| Compound | Case | Theory | Remark | Axial ⁹¹Zr hyperfine coupling b (A∥ = a + 2b) [MHz] |
|---|---|---|---|---|
| baddeleyite (zirconia) | La_{Zr}, charge 0, spin 1/2, about C1 symmetry, nucleus: Zr with 7 O at 2.06 to 2.26 Å, 6.83 Å from the atom with the most spin | r²SCAN on HSE06 geometries | a lower, rearranged state exists; the isotropic part lacks core polarization; in a test radical the isotropic part was over 25% off the all-electron value | -0.41 |